Task: estimate the PBEsol result for PtNi3Si4 (space group Pm).
Answer: V/N 12.7 A^3/atom

Task: estimate the PBEsol result for Ta5VC6 (space group #12).
Answer: average distance from the V site to its 6 nearest neighbors 2.172 angstrom

Task: estimate the PBEsol result for BaB2ZrO6 (space group R-3) (+2% biaxial strain in the (0001) plane, other dimensions held).
Answer: CBM effective mass 1.10 m_0

Q: What does PBEsol give for Ta2Al3C4 (space group #194)?
A: The bulk modulus B is 225 GPa.